Relaxed structures from a DFT study of an O vacancy near the interface of monoclinic HfO2(001) on amorphous SiO2

They can include metastable forms and reference structures, such as a clean host or a free molecule. Learned potentials proposed many of the starting structures, and made any amorphous part.

A reaction's end (H2Hf50O177Si39, charge +2), relaxed in r2SCAN:
268
Lattice="11.4649 0 0 0.1224 11.5557 0 0 0 26.6217" pbc="T T T"
O 10.412 1.795 0.014
O 1.006 6.656 0.086
O 2.797 8.493 0.1
O 7.866 8.826 0.109
H 2.447 2.885 0.213
O 6.279 4.019 0.194
H 2.66 2.185 0.429
O 9.684 5.303 0.496
O 0.522 9.29 0.478
O 7.356 0.314 0.582
O 5.437 6.946 0.744
Hf 5.638 11.395 0.763
Hf 3.533 6.713 0.948
Hf 9.944 9.011 0.969
Hf 0.574 2.2 1.195
Hf 7.842 4.482 1.188
Hf 9.059 0.753 1.373
Hf 4.928 3.232 1.415
Hf 2.357 10.096 1.423
Hf 0.12 5.561 1.553
O 1.236 0.396 1.657
O 3.65 4.793 1.669
Hf 6.825 7.917 1.665
O 8.369 2.694 1.79
O 5.92 9.69 1.881
O 10.625 7.341 1.958
O 10.131 10.684 2.35
O 5.574 1.468 2.367
O 7.769 6.137 2.432
O 3.93 11.056 2.444
O 0.894 3.739 2.472
O 3.311 8.396 2.522
O 10.761 1.724 2.684
O 1.772 6.253 2.696
O 8.613 8.648 2.7
O 6.345 4.013 2.772
O 3.5 2.779 3.077
O 8.136 0.534 3.247
O 10.341 5.109 3.206
O 1.264 9.757 3.166
O 5.887 7.562 3.479
Hf 2.642 4.572 3.64
Hf 0.346 11.543 3.625
Hf 7.184 2.281 3.701
Hf 9.519 6.969 3.702
Hf 4.852 9.339 3.673
Hf 3.99 1.043 3.969
Hf 1.81 7.929 4.082
Hf 8.676 10.279 4.091
Hf 10.873 3.358 4.159
Hf 6.344 5.679 4.178
O 1.964 0.739 4.337
O 4.342 5.328 4.415
O 6.668 10.01 4.426
O 8.89 3.015 4.5
O 11.266 7.553 4.506
O 5.881 1.305 5.002
O 1.339 3.632 5.038
O 10.575 10.561 4.994
O 8.249 5.928 5.094
O 3.677 8.236 5.107
O 4.361 10.731 5.214
O 11.189 1.465 5.284
O 6.633 3.772 5.35
O 2.083 6.081 5.342
O 8.989 8.387 5.345
O 3.614 2.071 5.802
O 1.388 8.995 5.831
O 10.525 4.383 5.929
O 8.296 11.294 5.894
O 5.973 6.576 6.02
Hf 1.621 1.728 6.253
Hf 3.938 6.347 6.346
Hf 10.888 8.611 6.319
Hf 6.289 10.955 6.258
Hf 8.501 4.051 6.353
Hf 9.927 0.415 6.695
Hf 5.332 2.742 6.695
Hf 3.126 9.646 6.704
Hf 0.807 5.065 6.767
Hf 7.725 7.344 6.784
O 2.178 11.45 6.995
O 9.005 2.237 7.112
O 4.392 4.529 7.103
O 6.74 9.12 7.061
O 11.353 6.859 7.198
O 6.23 1.038 7.619
O 10.906 10.268 7.595
O 1.675 3.34 7.658
O 4.025 7.945 7.719
O 8.602 5.643 7.751
O 0.125 1.279 7.911
O 4.794 10.516 7.859
O 7.038 3.618 7.971
O 2.467 5.906 7.996
O 9.377 8.182 8.006
O 2.017 9.285 8.442
O 8.854 0.077 8.488
O 4.279 2.416 8.485
O 11.186 4.705 8.588
O 6.691 7.029 8.653
Hf 7.939 1.87 8.899
Hf 5.687 8.803 8.914
Hf 1.113 11.108 8.853
Hf 3.347 4.205 8.957
Hf 10.254 6.509 9.063
Hf 4.723 0.59 9.259
Hf 9.4 9.824 9.342
Hf 0.178 2.889 9.355
Hf 7.127 5.202 9.438
Hf 2.515 7.551 9.435
O 2.729 0.24 9.633
O 7.41 9.527 9.699
O 5.12 4.879 9.84
O 9.659 2.436 9.856
O 0.553 7.094 9.893
O 6.612 0.841 10.222
O 11.283 10.13 10.166
O 2.045 3.176 10.265
O 9 5.371 10.385
O 4.457 7.733 10.354
O 0.486 0.99 10.518
O 7.36 3.294 10.522
O 5.153 10.235 10.468
O 2.856 5.603 10.609
O 9.713 7.914 10.712
O 4.338 1.623 11.03
O 2.134 8.839 11.063
O 8.991 10.954 11.107
O 11.278 3.866 11.243
Hf 2.336 1.211 11.509
O 6.745 6.116 11.511
Hf 9.242 3.633 11.601
Hf 4.733 5.913 11.621
Hf 7.08 10.461 11.582
Hf 0.136 8.245 11.694
Hf 6.15 2.195 11.78
Hf 10.776 11.54 11.814
Hf 3.878 9.465 11.871
Hf 1.572 4.597 12.026
O 3.039 11.137 12.317
Hf 8.44 7.043 12.411
O 7.551 8.767 12.362
O 5.029 3.854 12.474
O 1.491 6.871 12.542
O 11.025 9.833 12.678
O 9.659 1.654 12.778
O 2.562 2.892 12.823
O 7.23 0.664 12.853
O 7.628 3.069 13.036
O 4.027 7.71 12.974
O 0.722 0.663 13.129
O 9.381 4.936 13.124
O 5.469 10.507 13.057
O 10.516 7.071 13.166
O 3.312 5.391 13.262
Si 4.016 3.102 13.535
O 4.795 1.591 13.579
Si 8.269 1.698 13.634
Si 2.736 6.885 13.576
O 0.503 4.782 13.655
Si 10.623 5.594 13.968
Si 5.044 0.042 14.222
O 1.611 9.834 14.253
O 8.145 6.994 14.397
Si 0.852 11.305 14.458
O 2.3 7.407 15.048
O 10.798 11.047 15.024
O 3.906 3.504 15.053
O 3.934 11.042 15.067
O 8.219 1.663 15.257
O 6.154 0.231 15.369
Si 1.609 8.802 15.52
O 10.497 5.445 15.586
O 1.537 0.416 15.721
O 8.945 9.19 15.672
Si 8.264 7.701 15.828
O 11.52 8.662 15.935
Si 10.377 9.83 16.024
Si 6.908 1.368 16.22
Si 2.918 11.117 16.305
O 6.018 2.724 16.428
Si 4.623 3.571 16.487
O 6.794 7.79 16.478
O 2.452 9.591 16.676
O 4.761 5.148 16.797
O 9.099 6.947 17.027
Si 10.33 5.915 17.131
O 3.563 2.943 17.527
O 10.388 10.444 17.514
O 3.442 0.291 17.588
O 7.228 0.748 17.682
O 0.212 6.657 17.658
O 4.602 7.678 17.742
Si 6.126 8.256 17.858
O 6.395 9.84 17.932
Si 4.219 6.113 17.985
O 2.641 5.976 18.235
O 10.079 4.766 18.307
Si 3.164 1.666 18.404
Si 7.107 11.058 18.715
O 1.609 1.69 18.824
Si 1.247 6.451 18.873
Si 10.161 10.67 19.08
O 5.007 5.583 19.296
O 6.683 7.619 19.267
O 8.563 10.714 19.363
O 10.808 0.452 19.563
O 4.107 1.711 19.707
O 1.471 7.824 19.709
Si 10.731 4.473 19.796
Si 0.457 1.548 19.942
O 0.623 5.358 19.892
O 10.874 9.472 19.926
O 6.05 11.357 19.905
O 11.141 2.935 20.066
Si 6.146 6.357 20.126
O 7.362 5.359 20.453
Si 0.83 9.027 20.531
O 1.935 10.228 20.64
Si 4.969 0.799 20.709
O 9.771 4.829 21.063
O 1.243 1.094 21.354
O 3.808 0.06 21.641
O 5.988 1.675 21.581
O 5.436 6.733 21.556
Si 8.304 4.974 21.704
Si 2.341 11.396 21.661
O 5.169 4.085 22.056
O 0.626 8.68 22.113
O 7.72 3.593 22.397
Si 6.226 2.947 22.526
Si 4.984 5.597 22.615
O 8.232 6.182 22.822
O 3.482 5.728 23.133
O 1.906 10.803 23.34
Si 0.726 9.417 23.511
O 5.922 5.684 23.941
O 5.857 2.381 24.024
O 10.816 10.044 23.983
Si 7.267 6.537 24.093
O 3.406 1.178 24.242
O 1.532 4.664 24.239
O 9.696 0.781 24.303
O 10.923 3.065 24.332
O 6.876 8.081 24.343
O 8.179 10.249 24.444
Si 3.057 5.062 24.548
O 1.301 8.426 24.607
O 10.61 5.561 24.706
Si 2.256 0.209 24.821
Si 9.628 10.798 24.793
Si 4.508 2.227 24.891
Si 10.815 1.648 25.033
O 3.781 3.657 24.983
Si 0.176 4.363 24.986
O 0.863 1.01 25.136
Si 7.133 9.356 25.318
O 8.052 6.034 25.44
O 3.34 6.054 25.741
Si 9.634 6.261 25.766
O 5.841 10.213 25.757
O 10.066 7.782 25.944
O 2.829 11.015 26.136
Si 1.287 8.152 26.197
O 4.756 1.708 26.443
O 9.845 10.775 26.402
O 0.491 4.003 26.579

A reaction's end (H2Hf50O177Si39, charge +2), relaxed in HSE06:
268
Lattice="11.4649 0 0 0.1224 11.5557 0 0 0 26.6217" pbc="T T T"
O 0.54 4.069 0.048
O 10.583 1.756 0.06
O 2.847 8.656 0.093
O 7.897 8.818 0.103
O 1.151 6.771 0.199
O 6.372 4.148 0.284
O 9.7 5.35 0.487
O 0.574 9.347 0.526
O 7.413 0.321 0.621
H 2.544 0.39 0.763
O 5.403 7.046 0.767
Hf 5.7 11.424 0.786
Hf 3.504 6.762 0.932
Hf 9.971 9.037 0.967
Hf 0.683 2.297 1.272
Hf 7.939 4.505 1.282
Hf 9.13 0.769 1.384
Hf 4.989 3.307 1.454
Hf 0.136 5.638 1.587
Hf 2.353 9.969 1.627
O 1.386 0.459 1.713
O 3.685 4.857 1.691
Hf 6.825 7.957 1.672
O 8.427 2.684 1.823
O 5.941 9.737 1.928
O 10.652 7.387 2.011
O 5.57 1.491 2.404
O 10.191 10.715 2.369
O 0.886 3.817 2.546
O 7.773 6.186 2.464
O 3.281 8.367 2.581
O 3.925 11 2.598
O 10.84 1.742 2.712
O 8.632 8.689 2.711
O 6.402 4.014 2.836
O 1.764 6.251 2.778
O 3.459 2.774 3.02
O 10.297 5.124 3.19
O 8.179 0.541 3.26
O 1.237 9.745 3.27
O 5.894 7.579 3.496
Hf 0.216 0.023 3.693
Hf 7.208 2.266 3.738
Hf 2.659 4.579 3.671
Hf 9.512 6.998 3.726
Hf 4.883 9.357 3.741
Hf 3.991 1.064 4.002
Hf 8.685 10.296 4.121
Hf 10.873 3.398 4.196
Hf 6.35 5.702 4.212
Hf 1.802 7.892 4.186
O 1.97 0.747 4.392
O 8.902 3.024 4.535
O 4.354 5.323 4.458
O 6.682 10.023 4.471
O 11.262 7.532 4.574
O 5.884 1.321 5.031
O 10.577 10.588 5.034
O 1.342 3.655 5.074
O 8.247 5.953 5.121
O 3.681 8.258 5.154
O 11.198 1.485 5.313
O 4.391 10.746 5.282
O 6.651 3.783 5.389
O 2.106 6.093 5.396
O 8.996 8.408 5.366
O 3.618 2.12 5.799
O 10.528 4.418 5.944
O 1.388 8.985 5.902
O 8.302 11.32 5.912
O 5.977 6.597 6.043
Hf 1.632 1.746 6.286
Hf 6.301 10.97 6.305
Hf 8.504 4.066 6.385
Hf 3.956 6.357 6.395
Hf 10.883 8.617 6.369
Hf 9.927 0.434 6.738
Hf 5.341 2.763 6.727
Hf 0.809 5.079 6.815
Hf 7.726 7.362 6.819
Hf 3.135 9.664 6.754
O 2.189 11.467 7.031
O 9.011 2.254 7.144
O 4.407 4.545 7.146
O 6.744 9.134 7.097
O 11.362 6.871 7.25
O 6.227 1.054 7.649
O 10.904 10.281 7.629
O 1.674 3.352 7.69
O 8.595 5.659 7.771
O 4.024 7.956 7.757
O 0.132 1.288 7.933
O 4.805 10.521 7.904
O 7.042 3.622 7.995
O 2.477 5.909 8.031
O 9.381 8.191 8.025
O 8.848 0.083 8.508
O 4.269 2.417 8.493
O 2.031 9.305 8.489
O 11.181 4.709 8.604
O 6.688 7.039 8.669
Hf 7.932 1.876 8.924
Hf 1.114 11.12 8.884
Hf 3.351 4.208 8.99
Hf 5.688 8.81 8.952
Hf 10.253 6.514 9.093
Hf 4.716 0.601 9.295
Hf 0.176 2.895 9.386
Hf 9.397 9.83 9.379
Hf 7.118 5.212 9.467
Hf 2.51 7.559 9.476
O 2.726 0.257 9.662
O 7.408 9.54 9.726
O 9.659 2.434 9.871
O 5.115 4.88 9.868
O 0.554 7.088 9.934
O 11.279 10.151 10.189
O 6.602 0.854 10.25
O 2.04 3.191 10.293
O 8.992 5.372 10.388
O 4.452 7.746 10.383
O 0.488 1.001 10.543
O 7.362 3.295 10.536
O 5.154 10.239 10.505
O 2.861 5.612 10.638
O 9.72 7.922 10.718
O 4.332 1.646 11.044
O 2.133 8.828 11.102
O 8.989 10.955 11.131
O 11.273 3.869 11.249
Hf 2.337 1.22 11.537
O 6.736 6.117 11.503
Hf 9.238 3.62 11.606
Hf 4.725 5.918 11.649
Hf 7.079 10.467 11.614
Hf 0.133 8.239 11.729
Hf 6.143 2.206 11.808
Hf 10.778 11.54 11.84
Hf 3.879 9.469 11.907
Hf 1.566 4.604 12.05
O 3.039 11.141 12.324
Hf 8.417 7.034 12.423
O 7.535 8.764 12.371
O 5.027 3.87 12.497
O 1.482 6.866 12.584
O 11.028 9.832 12.692
O 9.651 1.657 12.792
O 2.561 2.902 12.842
O 7.226 0.675 12.872
O 7.631 3.071 13.043
O 4.026 7.692 12.985
O 0.717 0.651 13.148
O 9.357 4.95 13.088
O 5.464 10.52 13.085
O 10.49 7.069 13.184
O 3.3 5.385 13.283
O 4.795 1.61 13.58
Si 4.011 3.121 13.555
Si 2.737 6.881 13.605
Si 8.266 1.705 13.653
O 0.472 4.776 13.654
Si 10.59 5.579 13.956
Si 5.042 0.067 14.241
O 1.621 9.829 14.266
O 8.057 6.925 14.376
Si 0.843 11.287 14.475
O 10.792 11.012 15.03
O 3.908 3.51 15.07
O 2.329 7.42 15.07
O 3.922 11.095 15.078
O 8.218 1.681 15.27
O 6.154 0.266 15.375
O 10.408 5.374 15.548
Si 1.636 8.813 15.545
O 8.984 9.084 15.542
O 1.51 0.411 15.732
Si 8.224 7.657 15.792
O 0.092 8.656 15.964
Si 10.362 9.77 15.995
Si 6.906 1.395 16.237
Si 2.909 11.147 16.321
O 6.024 2.753 16.432
O 6.772 7.873 16.438
Si 4.629 3.592 16.504
O 2.481 9.612 16.681
O 4.781 5.17 16.788
O 9.02 6.872 16.989
Si 10.245 5.831 17.093
O 3.567 2.978 17.538
O 10.221 10.343 17.478
O 3.416 0.34 17.59
O 0.139 6.551 17.59
O 7.211 0.775 17.692
O 4.573 7.706 17.679
Si 6.081 8.311 17.814
Si 4.188 6.148 17.942
O 6.315 9.896 17.916
O 2.608 5.989 18.127
O 10 4.667 18.236
Si 3.103 1.712 18.402
O 1.529 1.746 18.726
Si 7.046 11.09 18.722
Si 1.19 6.345 18.79
Si 10.071 10.594 19.048
O 6.649 7.667 19.208
O 4.942 5.654 19.282
O 10.773 0.366 19.426
O 8.484 10.706 19.373
O 4.007 1.747 19.727
Si 10.692 4.364 19.703
O 0.637 5.158 19.738
O 1.317 7.68 19.672
Si 0.394 1.472 19.848
O 10.742 9.374 19.879
O 5.989 11.424 19.891
O 11.003 2.819 20.016
Si 6.124 6.407 20.067
O 7.343 5.401 20.342
O 1.808 10.1 20.44
Si 0.702 8.907 20.484
Si 4.836 0.783 20.71
O 9.767 4.841 20.954
O 1.188 0.984 21.203
O 5.462 6.782 21.516
Si 2.206 11.216 21.547
O 3.807 11.511 21.534
O 5.817 1.662 21.64
Si 8.299 4.993 21.572
O 5.19 4.138 22.041
O 0.473 8.521 22.053
O 7.728 3.587 22.217
Si 6.239 2.973 22.448
Si 5.018 5.655 22.579
O 8.243 6.194 22.698
O 1.75 10.595 23.002
O 3.519 5.786 23.114
Si 0.7 9.392 23.384
O 5.97 5.769 23.891
O 10.756 9.959 23.934
O 6.045 2.502 24.016
Si 7.336 6.593 23.993
O 9.771 0.784 24.342
O 1.68 4.592 24.343
O 6.952 8.133 24.298
O 3.559 1.39 24.389
O 11.095 3.024 24.42
O 8.172 10.335 24.481
Si 3.168 5.152 24.556
O 1.269 8.468 24.593
O 10.748 5.559 24.746
Si 9.669 10.784 24.771
Si 4.748 2.43 24.938
O 4.038 3.857 25.037
O 0.915 0.8 25.056
Si 10.928 1.587 25.065
Si 0.292 4.356 25.052
O 8.164 6.083 25.3
Si 7.163 9.381 25.314
Si 2.443 1.027 25.461
O 3.377 6.212 25.701
Si 9.703 6.275 25.732
O 5.871 10.219 25.805
O 10.162 7.776 25.992
Si 1.335 8.251 26.172
H 2.306 2.223 26.419
O 9.881 10.769 26.396
O 4.956 1.872 26.478
O 3.137 11.493 26.59

A reaction's end (H2Hf50O177Si39, charge +2), relaxed in HSE06:
268
Lattice="11.4649 0 0 0.1224 11.5557 0 0 0 26.6217" pbc="T T T"
O 10.438 1.781 0.024
O 1.018 6.661 0.101
O 2.795 8.495 0.102
O 7.872 8.818 0.103
H 2.441 2.872 0.175
O 6.303 4.02 0.216
H 2.66 2.175 0.397
O 9.678 5.31 0.488
O 0.526 9.289 0.49
O 7.37 0.322 0.59
O 5.43 6.963 0.745
Hf 5.66 11.399 0.77
Hf 3.531 6.718 0.948
Hf 9.949 9.012 0.971
Hf 0.587 2.205 1.209
Hf 7.858 4.477 1.212
Hf 9.07 0.755 1.383
Hf 4.941 3.238 1.424
Hf 2.358 10.1 1.424
Hf 0.117 5.569 1.558
O 1.248 0.404 1.671
O 3.671 4.804 1.69
Hf 6.826 7.92 1.664
O 8.383 2.689 1.808
O 5.932 9.695 1.89
O 10.625 7.341 1.968
O 5.579 1.476 2.374
O 7.766 6.142 2.438
O 10.134 10.684 2.356
O 3.941 11.053 2.445
O 0.89 3.749 2.481
O 3.306 8.402 2.525
O 10.775 1.724 2.692
O 1.774 6.25 2.702
O 8.618 8.648 2.7
O 6.359 4.009 2.784
O 3.495 2.774 3.062
O 10.332 5.106 3.2
O 1.27 9.763 3.168
O 8.142 0.531 3.251
O 5.884 7.56 3.473
Hf 2.648 4.571 3.64
Hf 0.352 11.542 3.63
Hf 7.191 2.275 3.709
Hf 9.52 6.968 3.705
Hf 4.854 9.337 3.672
Hf 3.988 1.045 3.972
Hf 1.808 7.93 4.086
Hf 8.675 10.277 4.097
Hf 10.873 3.36 4.167
Hf 6.343 5.681 4.185
O 1.967 0.741 4.347
O 4.345 5.322 4.428
O 6.67 10.007 4.436
O 8.894 3.014 4.512
O 11.266 7.554 4.512
O 5.878 1.309 5.007
O 1.336 3.637 5.042
O 10.571 10.568 4.999
O 8.244 5.934 5.098
O 3.672 8.242 5.108
O 4.368 10.731 5.212
O 11.197 1.467 5.288
O 2.091 6.082 5.342
O 8.996 8.387 5.345
O 6.641 3.772 5.354
O 3.616 2.082 5.794
O 1.389 8.997 5.83
O 10.527 4.391 5.925
O 8.297 11.299 5.893
O 5.974 6.584 6.017
Hf 1.627 1.734 6.253
Hf 3.942 6.352 6.346
Hf 10.892 8.616 6.32
Hf 6.292 10.96 6.257
Hf 8.505 4.055 6.354
Hf 9.927 0.422 6.7
Hf 5.333 2.75 6.699
Hf 3.126 9.653 6.705
Hf 0.807 5.072 6.77
Hf 7.724 7.351 6.789
O 2.181 11.455 6.999
O 9.008 2.241 7.119
O 4.396 4.536 7.111
O 6.742 9.126 7.068
O 11.354 6.863 7.203
O 6.225 1.045 7.622
O 10.905 10.274 7.597
O 1.673 3.346 7.66
O 4.02 7.953 7.718
O 8.596 5.651 7.75
O 0.13 1.281 7.911
O 4.799 10.519 7.857
O 7.044 3.618 7.97
O 2.472 5.908 7.993
O 9.381 8.184 8.006
O 2.019 9.292 8.441
O 8.854 0.08 8.485
O 4.276 2.419 8.478
O 11.186 4.709 8.58
O 6.689 7.034 8.647
Hf 7.938 1.871 8.897
Hf 5.688 8.806 8.911
Hf 1.114 11.112 8.851
Hf 3.348 4.207 8.954
Hf 10.255 6.51 9.06
Hf 4.721 0.594 9.259
Hf 9.396 9.827 9.345
Hf 0.175 2.893 9.357
Hf 7.125 5.207 9.438
Hf 2.51 7.554 9.434
O 2.728 0.25 9.633
O 7.408 9.533 9.704
O 5.12 4.884 9.841
O 9.659 2.438 9.858
O 0.551 7.096 9.896
O 6.606 0.851 10.224
O 11.277 10.144 10.164
O 2.04 3.188 10.267
O 8.997 5.369 10.374
O 4.451 7.743 10.35
O 0.492 0.997 10.521
O 7.365 3.297 10.516
O 5.154 10.238 10.467
O 2.86 5.608 10.604
O 9.718 7.913 10.711
O 4.337 1.635 11.021
O 2.132 8.833 11.061
O 8.991 10.953 11.107
O 11.275 3.874 11.232
Hf 2.343 1.219 11.504
O 6.744 6.125 11.502
Hf 9.243 3.637 11.592
Hf 4.733 5.923 11.613
Hf 7.082 10.466 11.582
Hf 0.134 8.245 11.694
Hf 6.146 2.207 11.778
Hf 10.779 11.541 11.813
Hf 3.874 9.47 11.866
Hf 1.569 4.604 12.022
O 3.031 11.138 12.303
Hf 8.433 7.05 12.422
O 7.545 8.773 12.364
O 5.031 3.867 12.472
O 1.487 6.867 12.544
O 11.035 9.836 12.673
O 9.652 1.652 12.777
O 2.565 2.901 12.821
O 7.222 0.675 12.851
O 7.633 3.072 13.024
O 4.022 7.706 12.96
O 0.71 0.656 13.138
O 9.37 4.95 13.11
O 5.462 10.52 13.054
O 10.51 7.073 13.17
O 3.309 5.39 13.254
Si 4.016 3.122 13.531
O 4.796 1.61 13.564
Si 8.264 1.703 13.629
O 0.489 4.781 13.641
Si 2.737 6.884 13.569
Si 10.614 5.592 13.959
Si 5.042 0.064 14.21
O 1.612 9.831 14.255
O 8.132 6.992 14.403
Si 0.838 11.291 14.459
O 2.314 7.412 15.038
O 10.791 11.019 15.034
O 3.923 3.514 15.05
O 3.924 11.091 15.053
O 8.21 1.675 15.25
O 6.147 0.252 15.36
Si 1.631 8.805 15.521
O 10.492 5.427 15.575
O 1.513 0.402 15.726
O 8.971 9.149 15.7
Si 8.261 7.677 15.842
O 11.553 8.662 15.962
Si 10.393 9.808 16.046
Si 6.905 1.377 16.218
Si 2.913 11.128 16.294
O 6.018 2.732 16.44
Si 4.624 3.575 16.491
O 6.796 7.796 16.492
O 2.489 9.592 16.66
O 4.75 5.149 16.811
O 9.074 6.887 17.028
Si 10.318 5.874 17.124
O 3.559 2.941 17.519
O 10.393 10.425 17.531
O 3.421 0.298 17.582
O 7.224 0.744 17.671
O 0.187 6.627 17.658
O 4.599 7.678 17.742
Si 6.121 8.256 17.867
O 6.391 9.838 17.949
Si 4.203 6.12 17.99
O 2.625 5.994 18.233
O 10.081 4.718 18.292
Si 3.152 1.67 18.4
Si 7.105 11.063 18.714
O 1.601 1.702 18.824
Si 1.223 6.439 18.872
Si 10.156 10.671 19.09
O 4.979 5.592 19.304
O 6.668 7.616 19.274
O 8.56 10.726 19.363
O 10.807 0.453 19.556
O 4.094 1.706 19.701
O 1.425 7.809 19.714
Si 10.722 4.451 19.788
Si 0.456 1.542 19.943
O 0.611 5.338 19.884
O 6.053 11.373 19.902
O 10.858 9.483 19.954
O 11.137 2.922 20.086
Si 6.126 6.357 20.128
O 7.334 5.351 20.443
Si 0.81 9.016 20.546
Si 4.96 0.801 20.703
O 1.931 10.2 20.65
O 9.748 4.821 21.036
O 1.243 1.071 21.344
O 3.803 0.05 21.628
O 5.966 1.683 21.579
O 5.421 6.734 21.557
Si 8.288 4.97 21.684
Si 2.34 11.377 21.656
O 5.165 4.09 22.073
O 0.615 8.672 22.127
O 7.71 3.592 22.385
Si 6.219 2.947 22.526
Si 4.98 5.603 22.622
O 8.225 6.185 22.79
O 3.482 5.726 23.148
O 1.909 10.796 23.336
Si 0.724 9.418 23.516
O 5.929 5.707 23.935
O 5.86 2.373 24.022
O 10.821 10.057 23.986
Si 7.278 6.554 24.067
O 3.417 1.167 24.249
O 1.542 4.63 24.25
O 9.695 0.787 24.317
O 6.889 8.095 24.327
O 10.909 3.071 24.352
O 8.186 10.253 24.446
Si 3.062 5.047 24.555
O 1.295 8.435 24.617
O 10.637 5.571 24.713
Si 2.256 0.207 24.812
Si 9.632 10.803 24.798
Si 4.517 2.218 24.893
Si 10.821 1.647 25.038
O 3.795 3.648 24.983
Si 0.182 4.359 24.998
O 0.868 1.015 25.105
Si 7.142 9.358 25.316
O 8.075 6.053 25.401
O 3.334 6.031 25.753
Si 9.645 6.266 25.758
O 5.856 10.214 25.766
O 10.085 7.78 25.955
O 2.807 11.012 26.13
Si 1.285 8.155 26.204
O 4.765 1.711 26.448
O 9.847 10.771 26.405
O 0.49 4.003 26.591
